Computed values

According to rev-vdW-DF2, the reaction Ru(chd)(CO)3(g) + Al(CH3)3(g) → RuAl(s) + C6H6(g) + 1/4 C2H4(g) + 3 CO(g) + 5/2 CH4(g) (chd: 1,3-cyclohexadiene) (remark: this method missed its lab check, putting depositions too far uphill) has a ΔE$_{elec}$ of reaction of -0.07 eV, a free energy of reaction, ΔG$_r$, at 200 °C and a partial pressure of 1 bar for each gas of -3.08 eV, a free energy of reaction, ΔG$_r$, at 300 °C and a partial pressure of 1 bar for each gas of -3.66 eV and a free energy of reaction, ΔG$_r$, at 400 °C and a partial pressure of 1 bar for each gas of -4.23 eV.
According to optB88-vdW//rev-vdW-DF2, the reaction 5/3 AlH3(N(CH3)3)(g) + WCl5(g) → W(s) + 5/3 AlCl3(g) + 5/3 N(CH3)3(g) + 5/2 H2(g) (remark: this method missed its lab check, putting depositions too far uphill) has a ΔE$_{elec}$ of reaction of -4.02 eV, a free energy of reaction, ΔG$_r$, at 200 °C and a partial pressure of 1 bar for each gas of -5.99 eV, a free energy of reaction, ΔG$_r$, at 300 °C and a partial pressure of 1 bar for each gas of -6.37 eV and a free energy of reaction, ΔG$_r$, at 400 °C and a partial pressure of 1 bar for each gas of -6.76 eV.
At the optB88-vdW//rev-vdW-DF2 level, the reaction 5 TiI4(g) + 29/3 SiH3CH3(g) → Ti5Si3(s) + 20/3 SiI3CH3(g) + 13 H2(g) + 3 CH4(g) (remark: this method missed its lab check, putting depositions too far uphill) shows a ΔE$_{elec}$ of reaction of 1.71 eV, a free energy of reaction, ΔG$_r$, at 200 °C and a partial pressure of 1 bar for each gas of -1.81 eV, a free energy of reaction, ΔG$_r$, at 300 °C and a partial pressure of 1 bar for each gas of -2.47 eV and a free energy of reaction, ΔG$_r$, at 400 °C and a partial pressure of 1 bar for each gas of -3.18 eV.
At the optB88-vdW//rev-vdW-DF2 level, the reaction 1/2 [CoCl2]2(g) + 1/3 B2H6(g) → Co(s) + 2/3 BCl3(g) + H2(g) (remark: this method missed its lab check, putting depositions too far uphill) shows a ΔE$_{elec}$ of reaction of -1.51 eV, a free energy of reaction, ΔG$_r$, at 200 °C and a partial pressure of 1 bar for each gas of -1.91 eV, a free energy of reaction, ΔG$_r$, at 300 °C and a partial pressure of 1 bar for each gas of -1.97 eV and a free energy of reaction, ΔG$_r$, at 400 °C and a partial pressure of 1 bar for each gas of -2.03 eV.
According to optB88-vdW//rev-vdW-DF2, the reaction Rh(hfac)(CO)2(g) + AlH3(N(CH3)3)(g) → Rh(s) + AlH2(hfac)(g) + N(CH3)3(g) + 2 CO(g) + 1/2 H2(g) (hfac: hexafluoroacetylacetonate) (remark: this method missed its lab check, putting depositions too far uphill) has a ΔE$_{elec}$ of reaction of 0.23 eV, a free energy of reaction, ΔG$_r$, at 200 °C and a partial pressure of 1 bar for each gas of -1.63 eV, a free energy of reaction, ΔG$_r$, at 300 °C and a partial pressure of 1 bar for each gas of -1.98 eV and a free energy of reaction, ΔG$_r$, at 400 °C and a partial pressure of 1 bar for each gas of -2.33 eV.
At the rev-vdW-DF2 level, the reaction 2 NiCp2(g) + 3 AlI3(g) + 13/2 H2(g) → Ni2Al3(s) + 4 CpH(g) + 9 HI(g) (remark: this method missed its lab check, putting depositions too far uphill) shows a ΔE$_{elec}$ of reaction of 3.20 eV, a free energy of reaction, ΔG$_r$, at 200 °C and a partial pressure of 1 bar for each gas of 2.11 eV, a free energy of reaction, ΔG$_r$, at 300 °C and a partial pressure of 1 bar for each gas of 1.86 eV and a free energy of reaction, ΔG$_r$, at 400 °C and a partial pressure of 1 bar for each gas of 1.64 eV.
At the RPBE//rev-vdW-DF2 level, the reaction Ti(C$_6$H$_6$)$_2$(g) + 1/2 Si$_2$H$_6$(g) → TiSi(s) + 2 C$_6$H$_6$(g) + 3/2 H$_2$(g) (remark: this method missed its lab check, putting depositions too far uphill) shows a ΔE$_{elec}$ of reaction of -2.00 eV, a free energy of reaction, ΔG$_r$, at 200 °C and a partial pressure of 1 bar for each gas of -3.11 eV, a free energy of reaction, ΔG$_r$, at 300 °C and a partial pressure of 1 bar for each gas of -3.34 eV and a free energy of reaction, ΔG$_r$, at 400 °C and a partial pressure of 1 bar for each gas of -3.56 eV.
According to r²SCAN+rVV10//rev-vdW-DF2, the reaction Cu(hfac)2(g) + 4 O2(g) + 2 NH3(g) → Cu(s) + Hhfac(g) + 5 CO2(g) + N2(g) + 6 HF(g) (Hhfac: hexafluoroacetylacetone (enol), hfac: hexafluoroacetylacetonate) (remark: this method missed its lab check, putting depositions too far uphill) has a ΔE$_{elec}$ of reaction of -17.61 eV, a free energy of reaction, ΔG$_r$, at 200 °C and a partial pressure of 1 bar for each gas of -22.04 eV, a free energy of reaction, ΔG$_r$, at 300 °C and a partial pressure of 1 bar for each gas of -22.91 eV and a free energy of reaction, ΔG$_r$, at 400 °C and a partial pressure of 1 bar for each gas of -23.78 eV.
At the r²SCAN+rVV10//rev-vdW-DF2 level, the reaction Mo((CH3)3CN)2(N(CH3)2)2(g) + 4 Si2Cl6(g) → MoSi2(s) + 6 SiCl4(g) + 2 CH3C(CH2)CH3(g) + 2 CH3NCH2(g) + 2 H2(g) + N2(g) (remark: this method missed its lab check, putting depositions too far uphill) shows a ΔE$_{elec}$ of reaction of 2.27 eV, a free energy of reaction, ΔG$_r$, at 200 °C and a partial pressure of 1 bar for each gas of -3.75 eV, a free energy of reaction, ΔG$_r$, at 300 °C and a partial pressure of 1 bar for each gas of -4.82 eV and a free energy of reaction, ΔG$_r$, at 400 °C and a partial pressure of 1 bar for each gas of -5.88 eV.
According to rev-vdW-DF2, the reaction Co(tmeda)Cl2(g) → Co(s) + 5/2 C(s) + N2(g) + 7/2 CH4(g) + 2 HCl(g) (tmeda: tetramethylethylenediamine) (remark: this method missed its lab check, putting depositions too far uphill) has a ΔE$_{elec}$ of reaction of -1.00 eV, a free energy of reaction, ΔG$_r$, at 200 °C and a partial pressure of 1 bar for each gas of -5.29 eV, a free energy of reaction, ΔG$_r$, at 300 °C and a partial pressure of 1 bar for each gas of -6.05 eV and a free energy of reaction, ΔG$_r$, at 400 °C and a partial pressure of 1 bar for each gas of -6.80 eV.
According to r²SCAN+rVV10//rev-vdW-DF2, the reaction 5 MoO2Br2(g) + 18 SiH3N(CH3)2(g) → Mo5Si3(s) + 18 CH3NCH2(g) + 5 SiBr2(g) + 10 SiO(g) + 36 H2(g) (remark: this method missed its lab check, putting depositions too far uphill) has a ΔE$_{elec}$ of reaction of 45.75 eV, a free energy of reaction, ΔG$_r$, at 200 °C and a partial pressure of 1 bar for each gas of 12.60 eV, a free energy of reaction, ΔG$_r$, at 300 °C and a partial pressure of 1 bar for each gas of 6.68 eV and a free energy of reaction, ΔG$_r$, at 400 °C and a partial pressure of 1 bar for each gas of 0.73 eV.
At the RPBE//rev-vdW-DF2 level, the reaction Ni(tmeda)Cl2(g) + 1/2 N2H4(g) → Ni(s) + tmeda(g) + 1/2 N2(g) + 2 HCl(g) (tmeda: tetramethylethylenediamine) (remark: this method missed its lab check, putting depositions too far uphill) shows a ΔE$_{elec}$ of reaction of 0.12 eV, a free energy of reaction, ΔG$_r$, at 200 °C and a partial pressure of 1 bar for each gas of -1.71 eV, a free energy of reaction, ΔG$_r$, at 300 °C and a partial pressure of 1 bar for each gas of -2.02 eV and a free energy of reaction, ΔG$_r$, at 400 °C and a partial pressure of 1 bar for each gas of -2.33 eV.
At the optB88-vdW//rev-vdW-DF2 level, the reaction ScCp2Cl(g) + 5/14 Si3H8(g) → ScSi(s) + 2 CpH(g) + 1/14 SiCl2(g) + 6/7 HCl(g) (remark: this method missed its lab check, putting depositions too far uphill) shows a ΔE$_{elec}$ of reaction of 2.56 eV, a free energy of reaction, ΔG$_r$, at 200 °C and a partial pressure of 1 bar for each gas of 1.62 eV, a free energy of reaction, ΔG$_r$, at 300 °C and a partial pressure of 1 bar for each gas of 1.41 eV and a free energy of reaction, ΔG$_r$, at 400 °C and a partial pressure of 1 bar for each gas of 1.22 eV.
According to RPBE//rev-vdW-DF2, the reaction 2.362 W(s) + CH3CH2OH(g) → 0.02128 W17O47(s) + 2 WC(s) + 3 H2(g) (remark: not checked against measurements) has a ΔE$_{elec}$ of reaction of -0.20 eV, a free energy of reaction, ΔG$_r$, at 200 °C and a partial pressure of 1 bar for each gas of -1.67 eV, a free energy of reaction, ΔG$_r$, at 300 °C and a partial pressure of 1 bar for each gas of -1.84 eV and a free energy of reaction, ΔG$_r$, at 400 °C and a partial pressure of 1 bar for each gas of -2.02 eV.
According to optB88-vdW//rev-vdW-DF2, the reaction Cu(acac)2(g) + 5/2 [AlH(CH3)2]2(g) → CuAl(s) + 2 Al(acac)(CH3)2(g) + 2 Al(CH3)3(g) + 5/2 H2(g) (acac: acetylacetonate) (remark: this method missed its lab check, putting depositions too far uphill) has a ΔE$_{elec}$ of reaction of -3.83 eV, a free energy of reaction, ΔG$_r$, at 200 °C and a partial pressure of 1 bar for each gas of -5.84 eV, a free energy of reaction, ΔG$_r$, at 300 °C and a partial pressure of 1 bar for each gas of -6.22 eV and a free energy of reaction, ΔG$_r$, at 400 °C and a partial pressure of 1 bar for each gas of -6.61 eV.
At the rev-vdW-DF2 level, the reaction Mo((CH3)3CN)2Cl2(g) + 2 Al(CH3)3(g) → Mo(s) + 2 Al(CH3)2Cl(g) + 2 CH3C(CH2)CH3(g) + 1/2 HCN(g) + 3/4 H2(g) + 3/4 N2(g) + 3/2 CH4(g) (remark: this method missed its lab check, putting depositions too far uphill) shows a ΔE$_{elec}$ of reaction of 0.40 eV, a free energy of reaction, ΔG$_r$, at 200 °C and a partial pressure of 1 bar for each gas of -3.02 eV, a free energy of reaction, ΔG$_r$, at 300 °C and a partial pressure of 1 bar for each gas of -3.65 eV and a free energy of reaction, ΔG$_r$, at 400 °C and a partial pressure of 1 bar for each gas of -4.28 eV.